Computed values

tetragonal BaMg2PtAl (#123) was studied in DFT (r2SCAN), where its Ba local moment equals 0.18 Bohr magnetons and its Pt local moment equals 0.11 Bohr magnetons.
Within DFT (r2SCAN), tetragonal Mn4Co3Ni (#139) is found to have a Mn local moment of 3.23 Bohr magnetons and a Ni local moment of 0.88 Bohr magnetons.